DFT results

When ReW in Pm-3m, no. 221 (under 16 GPa pressure) is calculated with LAK, the average DOS within approximately ±0.2 eV of the Fermi level is 0.728 states/eV per atom. When NiFeB in Ima2, no. 46 is calculated with r2SCAN meta-GGA, the average DOS within approximately ±0.2 eV of the Fermi level is 0.531 states/eV per atom, the electron spin polarization in an energy window around EF is -59.27 % and the largest local spin magnetic moment μ_spin is 2.437 μ_B. When PtMg in P2₁3, no. 198 is calculated with DFT (PBE), the average DOS within approximately ±0.2 eV of the Fermi level is 0.405 states/eV per atom. We ran DFT (PBE) on CoNi2Si6 in P-3m1 and found that its average DOS within approximately ±0.2 eV of the Fermi level is 0.169 states/eV per atom. Experiment gives Pd (Fm-3m) a shear modulus of 43 GPa (polycrystal, 298 K, coarse-grained, ultrasonic), a Young's modulus of 123 GPa (polycrystal, conventional grain size), a C11 of 227 GPa (single crystal) and a C12 of 174.15 GPa (single crystal, 220 K). When Pd in Fm-3m is calculated with LAK, the average DOS within approximately ±0.2 eV of the Fermi level is 2.195 states/eV per atom, the mean Fermi velocity ⟨vF⟩ is 2.592 10⁵ m/s, the isotropic shear modulus μ (Hill approximation) is 27.64 GPa, the polycrystalline Young's modulus (Hill) is 77.42 GPa, the elastic stiffness constant C11 is 145.9 GPa and the elastic stiffness constant C12 is 122.0 GPa. We ran r2SCAN meta-GGA on TaHfCN in P3m1, no. 156 (lattice fixed to that of HfWCN) and found that its average DOS within approximately ±0.2 eV of the Fermi level is 0.596 states/eV per atom and its mean Fermi velocity ⟨vF⟩ is 3.401 10⁵ m/s. In experiments on Ni (Fm-3m), the shear modulus is 77 GPa (approximate), the Young's modulus is 206 GPa (fcc) and the C11 is 246.5 GPa (fcc). When Ni in Fm-3m, no. 225 is calculated with DFT (PBE), the average DOS within approximately ±0.2 eV of the Fermi level is 1.650 states/eV per atom, the mean Fermi velocity ⟨vF⟩ is 2.861 10⁵ m/s, the electron spin polarization in an energy window around EF is -78.61 %, the isotropic shear modulus μ (Hill approximation) is 95.32 GPa, the polycrystalline Young's modulus (Hill) is 245.9 GPa and the elastic stiffness constant C11 is 274.9 GPa. When PbCa₃ in Pm-3m, no. 221 (-2% isotropic strain within the (110) plane) is calculated with r2SCAN meta-GGA (remark: doubtful: the average over energy may be far from the value at the Fermi level itself, and can even change the other way), the average DOS within approximately ±0.2 eV of the Fermi level is 0.258 states/eV per atom and the mean Fermi velocity ⟨vF⟩ is 1.755 10⁵ m/s. We ran r²SCAN+SOC on Th2SbN2 in I4/mmm (-2% biaxial strain in the (001) plane) and found that its average DOS within approximately ±0.2 eV of the Fermi level is 0.183 states/eV per atom, its elastic strain energy is 11.43 meV/atom and its mean biaxial stress (tension positive) is -4.133 GPa. When TiZrCu in I4mm is calculated with DFT (PBEsol), the average DOS within approximately ±0.2 eV of the Fermi level is 0.597 states/eV per atom and the mean Fermi velocity ⟨vF⟩ is 3.512 10⁵ m/s. When NbVC₂ in P-6m2, no. 187 ((0001) in-plane biaxial strain of -3%, no out-of-plane cell relaxation) is calculated with DFT (PBEsol), the average DOS within approximately ±0.2 eV of the Fermi level is 0.502 states/eV per atom, the mean Fermi velocity ⟨vF⟩ is 4.107 10⁵ m/s, the elastic strain energy is 43.48 meV/atom and the mean biaxial stress (tension positive) is -24.66 GPa. When TaGe₂Sb in R3m, no. 160 is calculated with SCAN, the average DOS within approximately ±0.2 eV of the Fermi level is 0.513 states/eV per atom and the mean Fermi velocity ⟨vF⟩ is 4.160 10⁵ m/s. When ZrTiH2 in Pmmm (+3% uniaxial strain along [010], other dimensions held) is calculated with r2SCAN meta-GGA, the average DOS within approximately ±0.2 eV of the Fermi level is 0.493 states/eV per atom and the mean Fermi velocity ⟨vF⟩ is 3.170 10⁵ m/s. We ran DFT (PBEsol) on NiPt₃GeSi₃ in Pm, no. 6 ([001], [010] shear strain component = +2.25%) and found that its average DOS within approximately ±0.2 eV of the Fermi level is 0.282 states/eV per atom, its elastic strain energy is 1.906 meV/atom and its shearing stress (τ) is 1.852 GPa. When SnCdRh₂ in Fm-3m, no. 225 (under 2.5 GPa pressure) is calculated with r²SCAN+rVV10, the average DOS within approximately ±0.2 eV of the Fermi level is 0.561 states/eV per atom and the mean Fermi velocity ⟨vF⟩ is 4.034 10⁵ m/s. When SnInAg in Amm2, no. 38 is calculated with r2SCAN meta-GGA (remark: doubtful), the average DOS within approximately ±0.2 eV of the Fermi level is 0.333 states/eV per atom. As measured, Cu3Au (Pm-3m) has a C11 of 190.7 GPa (single crystal), a C12 of 135 GPa (L1_2, single crystal, 298 K) and a C44 of 66.3 GPa (single crystal). As measured, Cu3Au (fcc, Fm-3m) has a Young's modulus of 114.74 GPa (polycrystal). When auricupride (Cu₃Au) is calculated with PW91, the average DOS within approximately ±0.2 eV of the Fermi level is 0.292 states/eV per atom, the isotropic shear modulus μ (Hill approximation) is 45.82 GPa, the polycrystalline Young's modulus (Hill) is 125.1 GPa, the elastic stiffness constant C11 is 184.5 GPa, the elastic stiffness constant C12 is 140.5 GPa and the elastic stiffness constant C44 is 74.50 GPa. When SbTaSe₄ in Cmmm, no. 65 is calculated with DFT (PBE), the average DOS within approximately ±0.2 eV of the Fermi level is 0.284 states/eV per atom. We ran WC on YLu in Pm-3m, no. 221 and found that its average DOS within approximately ±0.2 eV of the Fermi level is 2.058 states/eV per atom and its mean Fermi velocity ⟨vF⟩ is 2.716 10⁵ m/s. We ran r2SCAN meta-GGA on NbTiSr₂O₆ in I4/m, no. 87 (uniaxial strain ε = +2% along [100]) and found that its average DOS within approximately ±0.2 eV of the Fermi level is 0.220 states/eV per atom, its elastic strain energy is 3.539 meV/atom and its uniaxial tensile stress (negative in compression) is 4.725 GPa. We ran r²SCAN+rVV10 on NbWSe₂Te₂ in P3m1, no. 156 (remark: doubtful: the average over energy may be far from the value at the Fermi level itself, and can even change the other way) and found that its average DOS within approximately ±0.2 eV of the Fermi level is 0.534 states/eV per atom. When GaBAsSb in P3m1, no. 156 is calculated with DFT (PBE), the average DOS within approximately ±0.2 eV of the Fermi level is 0.376 states/eV per atom and the mean Fermi velocity ⟨vF⟩ is 8.855 10⁵ m/s. When SnCu₂Au in Amm2, no. 38 (+1% isotropic strain within the (001) plane) is calculated with DFT-LDA, the average DOS within approximately ±0.2 eV of the Fermi level is 0.284 states/eV per atom. We ran DFT (PBEsol) on In₂NP in R3m, no. 160 and found that its average DOS within approximately ±0.2 eV of the Fermi level is 0.128 states/eV per atom. We ran DFT (PBE) on VTaC in P3m1, no. 156 and found that its average DOS within approximately ±0.2 eV of the Fermi level is 0.387 states/eV per atom and its mean Fermi velocity ⟨vF⟩ is 2.570 10⁵ m/s. When MoHfN₂ in P-3m1, no. 164 (uniaxial [1-100] strain of +2.25%, laterally clamped) is calculated with r2SCAN meta-GGA, the average DOS within approximately ±0.2 eV of the Fermi level is 0.341 states/eV per atom. When TiBNP in P-6m2, no. 187 is calculated with rev-vdW-DF2, the average DOS within approximately ±0.2 eV of the Fermi level is 0.267 states/eV per atom and the mean Fermi velocity ⟨vF⟩ is 5.479 10⁵ m/s. When RuTaO₄ in Cmmm, no. 65 is calculated with DFT (PBE), the average DOS within approximately ±0.2 eV of the Fermi level is 0.616 states/eV per atom, the electron spin polarization in an energy window around EF is -25.95 % and the largest local spin magnetic moment μ_spin is 0.327 μ_B. We ran DFT (PBE) on WHf in R-3m, no. 166 and found that its average DOS within approximately ±0.2 eV of the Fermi level is 1.330 states/eV per atom and its mean Fermi velocity ⟨vF⟩ is 4.586 10⁵ m/s. We ran DFT (PBE) on Hf₂Ti₄CN in P-3m1, no. 164 (lattice fixed to that of Ti₄V₂CN) and found that its average DOS within approximately ±0.2 eV of the Fermi level is 0.702 states/eV per atom. When InSbS₄ in Cmmm, no. 65 is calculated with PBE+D3(BJ) (remark: doubtful), the average DOS within approximately ±0.2 eV of the Fermi level is 0.249 states/eV per atom. We ran PBE+SOC on L12 Au₃Pd in Pm-3m, no. 221 (uniaxial strain ε = +3% along [001]) and found that its average DOS within approximately ±0.2 eV of the Fermi level is 0.347 states/eV per atom.